r2SCAN gives Heusler Co2TiAl [Fm-3m] an elongation of the equilibrium crystal shape of 1, a Wulff shape flatness of 1, a Wulff-averaged surface energy of 2.621 J m⁻², a ΔE_f (5 nm particle) of -0.348 eV atom⁻¹ and a sphericity (Wulff construction) of 0.94.

r2SCAN gives Ti3Ni2Zn3 [P-62m] an elongation of the equilibrium crystal shape of 1, a Wulff shape flatness of 1.066, an area fraction of the dominant facet family in the Wulff shape of 33 %, a Wulff-averaged surface energy of 1.85 J m⁻², a ΔE_f (5 nm particle) of -0.105 eV atom⁻¹ and a sphericity (Wulff construction) of 0.97.

r2SCAN gives SrRuO3 (SRO) [Pnma] an elongation of the equilibrium crystal shape of 1.07, a Wulff shape flatness of 1.03, an area fraction of the dominant facet family in the Wulff shape of 25 %, a Wulff-averaged surface energy of 1.339 J m⁻², a ΔE_f (5 nm particle) of -1.924 eV atom⁻¹ and a sphericity (Wulff construction) of 0.95.

r²SCAN+rVV10 gives Sr2CaWO6 [P21/c] an elongation of the equilibrium crystal shape of 1.02, a Wulff shape flatness of 1.01, an area fraction of the dominant facet family in the Wulff shape of 19 %, a Wulff-averaged surface energy of 1.34 J m⁻², a ΔE_f (5 nm particle) of -2.970 eV atom⁻¹ and a sphericity (Wulff construction) of 0.96.

r²SCAN+U predicts that orthorhombic samarium chromite has an elongation of the equilibrium crystal shape of 1.02, a Wulff shape flatness of 1.024, a Wulff-averaged surface energy of 1.70 J m⁻², a ΔE_f (5 nm particle) of -3.039 eV atom⁻¹ and a sphericity (Wulff construction) of 0.92.

r2SCAN gives TiGa2O5 [Cmcm] an elongation of the equilibrium crystal shape of 1.17, a Wulff shape flatness of 1.11, an area fraction of the dominant facet family in the Wulff shape of 56 %, a Wulff-averaged surface energy of 0.96 J m⁻², a ΔE_f (5 nm particle) of -2.418 eV atom⁻¹ and a sphericity (Wulff construction) of 0.867.

r2SCAN predicts that YGdO2 [P63/mmc] (remark: with most of the surface rearranged) has an elongation of the equilibrium crystal shape of 1.43, a Wulff shape flatness of 1, a Wulff-averaged surface energy of 0.90 J m⁻², a ΔE_f (5 nm particle) of -2.963 eV atom⁻¹ and a sphericity (Wulff construction) of 0.93.

r²SCAN+rVV10 gives Sn3Ni2La3 [Cmcm] an elongation of the equilibrium crystal shape of 1.21, a Wulff shape flatness of 1.107, an area fraction of the dominant facet family in the Wulff shape of 23 %, a Wulff-averaged surface energy of 1.03 J m⁻², a ΔE_f (5 nm particle) of -0.515 eV atom⁻¹ and a sphericity (Wulff construction) of 0.92.

r²SCAN+rVV10 gives Hg7Pt2Rb3 [I4/mmm] an elongation of the equilibrium crystal shape of 1, a Wulff shape flatness of 1.948, an area fraction of the dominant facet family in the Wulff shape of 48 %, a Wulff-averaged surface energy of 0.38 J m⁻², a ΔE_f (5 nm particle) of -0.131 eV atom⁻¹ and a sphericity (Wulff construction) of 0.84.

r2SCAN gives Fe3ZnB2 [C2/m] an elongation of the equilibrium crystal shape of 1.04, a Wulff shape flatness of 1.18, an area fraction of the dominant facet family in the Wulff shape of 26 %, a Wulff-averaged surface energy of 2.138 J m⁻² and a ΔE_f (5 nm particle) of -0.003 eV atom⁻¹.

r2SCAN predicts that Ir2Zr3Er [Pmc21] has an elongation of the equilibrium crystal shape of 1.01, a Wulff shape flatness of 1.09, an area fraction of the dominant facet family in the Wulff shape of 19.8 %, a Wulff-averaged surface energy of 1.71 J m⁻², a ΔE_f (5 nm particle) of -0.524 eV atom⁻¹ and a sphericity (Wulff construction) of 0.96.

r2SCAN predicts that Ti2TaTl [P4/mmm] has an elongation of the equilibrium crystal shape of 1, a Wulff shape flatness of 1.209, an area fraction of the dominant facet family in the Wulff shape of 26 %, a Wulff-averaged surface energy of 1.76 J m⁻², a ΔE_f (5 nm particle) of 0.222 eV atom⁻¹ and a sphericity (Wulff construction) of 0.95.

r2SCAN predicts that RhCoCa3O6 [R-3c] has an elongation of the equilibrium crystal shape of 1.11, a Wulff shape flatness of 1, an area fraction of the dominant facet family in the Wulff shape of 41 %, a Wulff-averaged surface energy of 1.11 J m⁻², a ΔE_f (5 nm particle) of -2.161 eV atom⁻¹ and a sphericity (Wulff construction) of 0.95.

r²SCAN+rVV10 gives InCoLa4 [C2/m] an elongation of the equilibrium crystal shape of 1.04, a Wulff shape flatness of 1.09, an area fraction of the dominant facet family in the Wulff shape of 29 %, a Wulff-averaged surface energy of 0.90 J m⁻², a ΔE_f (5 nm particle) of -0.049 eV atom⁻¹ and a sphericity (Wulff construction) of 0.94.

r2SCAN predicts that Mn2Se3 [C2/m] has an elongation of the equilibrium crystal shape of 1.1, a Wulff shape flatness of 1.103, an area fraction of the dominant facet family in the Wulff shape of 40 %, a Wulff-averaged surface energy of 0.38 J m⁻², a ΔE_f (5 nm particle) of -0.706 eV atom⁻¹ and a sphericity (Wulff construction) of 0.88.

r²SCAN+rVV10 gives HgLi2SiSe4 [I-42m] (remark: with most of the surface rearranged) an elongation of the equilibrium crystal shape of 1, a Wulff shape flatness of 1.06, an area fraction of the dominant facet family in the Wulff shape of 52 %, a Wulff-averaged surface energy of 0.48 J m⁻², a ΔE_f (5 nm particle) of -0.736 eV atom⁻¹ and a sphericity (Wulff construction) of 0.95.

r²SCAN+rVV10 gives InPt2Ca2 [C2/c] an elongation of the equilibrium crystal shape of 1.12, a Wulff shape flatness of 1.01, an area fraction of the dominant facet family in the Wulff shape of 17 %, a Wulff-averaged surface energy of 1.166 J m⁻², a ΔE_f (5 nm particle) of -0.753 eV atom⁻¹ and a sphericity (Wulff construction) of 0.96.

r2SCAN gives Cu3SiTe4 [I-42m] (remark: with most of the surface rearranged) an elongation of the equilibrium crystal shape of 1, a Wulff shape flatness of 1.12, a Wulff-averaged surface energy of 0.419 J m⁻², a ΔE_f (5 nm particle) of -0.050 eV atom⁻¹ and a sphericity (Wulff construction) of 0.94.

r²SCAN+rVV10 gives Zr7Ba2O16 [R-3] an elongation of the equilibrium crystal shape of 1.38, a Wulff shape flatness of 1, an area fraction of the dominant facet family in the Wulff shape of 84 %, a Wulff-averaged surface energy of 1.11 J m⁻², a ΔE_f (5 nm particle) of -3.581 eV atom⁻¹ and a sphericity (Wulff construction) of 0.84.

r²SCAN+rVV10 predicts that Sc5AsTe5 [C2/m] has an elongation of the equilibrium crystal shape of 1.08, a Wulff shape flatness of 1.15, an area fraction of the dominant facet family in the Wulff shape of 37 %, a Wulff-averaged surface energy of 0.58 J m⁻², a ΔE_f (5 nm particle) of -1.315 eV atom⁻¹ and a sphericity (Wulff construction) of 0.83.

r2SCAN predicts that GaTi3C2 [P63/mmc] has an elongation of the equilibrium crystal shape of 1.14, a Wulff shape flatness of 1, an area fraction of the dominant facet family in the Wulff shape of 44 %, a Wulff-averaged surface energy of 2.272 J m⁻², a ΔE_f (5 nm particle) of -0.693 eV atom⁻¹ and a sphericity (Wulff construction) of 0.91.

r2SCAN gives Mo3Ta3N4 [P4mm] an elongation of the equilibrium crystal shape of 1, a Wulff shape flatness of 1.7, an area fraction of the dominant facet family in the Wulff shape of 45 %, a Wulff-averaged surface energy of 1.984 J m⁻², a ΔE_f (5 nm particle) of -0.654 eV atom⁻¹ and a sphericity (Wulff construction) of 0.83.

r2SCAN gives Al3Co7 [C2/m] an elongation of the equilibrium crystal shape of 1.007, a Wulff shape flatness of 1, a Wulff-averaged surface energy of 2.30 J m⁻², a ΔE_f (5 nm particle) of -0.078 eV atom⁻¹ and a sphericity (Wulff construction) of 0.94.

r2SCAN gives pyrochlore Ir2Cd2O7 an elongation of the equilibrium crystal shape of 1, a Wulff shape flatness of 1, a Wulff-averaged surface energy of 1.383 J m⁻² and a ΔE_f (5 nm particle) of -0.911 eV atom⁻¹.

r2SCAN predicts that Mo2Y2C3 [C2/m] has an elongation of the equilibrium crystal shape of 1.2, a Wulff shape flatness of 1, an area fraction of the dominant facet family in the Wulff shape of 54 %, a Wulff-averaged surface energy of 1.79 J m⁻², a ΔE_f (5 nm particle) of -0.218 eV atom⁻¹ and a sphericity (Wulff construction) of 0.87.

r²SCAN+rVV10 gives LaSc2Te4 [Cmcm] an elongation of the equilibrium crystal shape of 1.03, a Wulff shape flatness of 1.003, an area fraction of the dominant facet family in the Wulff shape of 34 %, a Wulff-averaged surface energy of 0.62 J m⁻², a ΔE_f (5 nm particle) of -1.423 eV atom⁻¹ and a sphericity (Wulff construction) of 0.92.

r2SCAN predicts that Ir2LaSi2 [P4/nmm] has an elongation of the equilibrium crystal shape of 1, a Wulff shape flatness of 1.023, an area fraction of the dominant facet family in the Wulff shape of 43 %, a Wulff-averaged surface energy of 1.56 J m⁻², a ΔE_f (5 nm particle) of -0.888 eV atom⁻¹ and a sphericity (Wulff construction) of 0.96.

r2SCAN gives SnNi2Hf2 [P42/mnm] an elongation of the equilibrium crystal shape of 1, a Wulff shape flatness of 1.032, an area fraction of the dominant facet family in the Wulff shape of 31 %, a Wulff-averaged surface energy of 1.90 J m⁻², a ΔE_f (5 nm particle) of -0.335 eV atom⁻¹ and a sphericity (Wulff construction) of 0.97.

r2SCAN predicts that ZnZr4O2 [Cmcm] has an elongation of the equilibrium crystal shape of 1.02, a Wulff shape flatness of 1.042, an area fraction of the dominant facet family in the Wulff shape of 22 %, a Wulff-averaged surface energy of 1.61 J m⁻², a ΔE_f (5 nm particle) of -1.502 eV atom⁻¹ and a sphericity (Wulff construction) of 0.95.

r²SCAN+rVV10 gives SnTb3Te2 [C2/c] an elongation of the equilibrium crystal shape of 1, a Wulff shape flatness of 1, an area fraction of the dominant facet family in the Wulff shape of 66 %, a Wulff-averaged surface energy of 0.71 J m⁻², a ΔE_f (5 nm particle) of -1.250 eV atom⁻¹ and a sphericity (Wulff construction) of 0.81.

r2SCAN gives Al2ZrGe [I4/mmm] an elongation of the equilibrium crystal shape of 1.05, a Wulff shape flatness of 1, a Wulff-averaged surface energy of 1.15 J m⁻², a ΔE_f (5 nm particle) of -0.311 eV atom⁻¹ and a sphericity (Wulff construction) of 0.92.

r²SCAN+rVV10 gives ZnPt4La2Si3 [P-4m2] an elongation of the equilibrium crystal shape of 1.04, a Wulff shape flatness of 1, a Wulff-averaged surface energy of 1.486 J m⁻², a ΔE_f (5 nm particle) of -0.909 eV atom⁻¹ and a sphericity (Wulff construction) of 0.96.